Calculated properties

1. Ge(110) with a single hydrogen atom chemisorbed on each first-layer germanium atom, etch step (*Ge)(*GeH)2Ge• + CH3Cl(g) → (*Ge)(*GeH)2GeCl + CH3(g) (the dangling bond taking Cl from CH3Cl), 1.36 nm² cell: r2SCAN+rVV10 length of the new germanium–chlorine bond in the reaction product 2.21 Å